Computed values

With PBE, we obtain for Na13Zn4As3 in P-6m2 a formation energy of -0.2 eV per atom.

Calculations on TiOF in Pna21 with r²SCAN+U yield a computed band gap of 1.5 eV.

With HSE06, we obtain for orthorhombic Li2SiN2 in Ibam a volume of 10 Å³ per atom.

With r2SCAN, we obtain for hexagonal Eu2Rh3Ir in P6_3/mmc a volume of 18 Å³ per atom.

With r²SCAN+rVV10, we obtain for tetragonal KMnIn2Cl5 in P4/mmm a formation energy of -1.5 eV per atom.

Calculations on tetragonal Ra2CrWO6 in I4/mmm with r²SCAN+U+rVV10 yield a computed band gap of 0.8 eV.

With r2SCAN, we obtain for tetragonal ScCu2Si2 in I4/mmm a bulk modulus of 131 GPa.

As measured, BaFeO3 (perovskite type) has a density of 6.303 g/cm³ (X-ray cell volume). Calculations on rhombohedral BaFeO3 in R3m with r2SCAN yield a density of 6.19 g/cm³, an energy above competing phases of 15 meV/atom and a cohesive energy of 5.29 eV/atom.

With r2SCAN, we obtain for elpasolite Rb2KScF6 in Fm-3m a net magnetic moment of 0.0 μB per atom.

Calculations on tetragonal Nb2FeB2H in P4/mbm with r2SCAN yield a volume of 10 Å³ per atom.

Calculations on hexagonal LiSrBi in P6_3/mmc with r²SCAN+rVV10 yield a formation energy of -1.0 eV per atom.

Calculations on Pd2Tl2Pb13 in I4/m with r2SCAN yield a density of 11.15 g/cm³, an energy above competing phases of 52 meV/atom, a cohesive energy of 2.92 eV/atom and a states at Fermi level of 0.48 per eV per atom.